First-principles data

Compound, Space group, Case, Functional, Remark, Calculated band gap [eV], lab value
CsHO, No. 36, -, DFT-HSE06, -, 5.25, -
BIrMgNi2, No. 123, -, HSEsol, -, 0.00, -
TiTaWGa, F-43m, on the lattice of TiTaWAl, DFT-r2SCAN, -, 0.00, -
ordered CdSe0.5S0.5, No. 115, (4+4) SL, r²SCAN+D3(BJ)-ATM, -, 1.20, -
AlAs4BGa2, No. 111, -, DFT-r2SCAN, -, 0.79, -
BiNbTi2, No. 123, -, WC, -, 0.00, -
Rh3V2, No. 71, P = 16 GPa, DFT-PBEsol, -, 0.00, -
Au3In2P5, No. 160, -, MS-PBEl, -, 0.00, -
CdMnSe2, No. 25, -, DFT-HSE06, not the ground state, 1.42, -
Cd3S2Se2Zn, No. 8, -, DFT-HSE06, -, 1.92, -
LaPt5, No. 191, -, DFT-HSE06, -, 0.00, "band gap 0 eV (CaCu5 type, a metal, no gap)"
zinc-blende BeS, No. 216, "+2% biaxial strain in (111), no Poisson relaxation", DFT-HSE06, -, 4.15, unstrained BeS (F-43m): band gap 5.5 eV